Simulation summary

Q: What does r2SCAN+rVV10//rev-vdW-DF2 give for transfer of an H atom from adsorbed Mo((CH₃)₃CN)2(N(CH₃)₂)2 to the Mo(110) surface, giving Mo((CH₃)₃CN)2(CH₃NCH₂)(N(CH₃)₂)* + H*, with 14.3 Si atoms per nm² already adsorbed (1.75 nm² cell) (remark: the same calculation in rev-vdW-DF2 missed its lab check on clean surfaces' barriers)?
A: The energy of the transition state relative to the gas-phase reactant is -0.70 eV.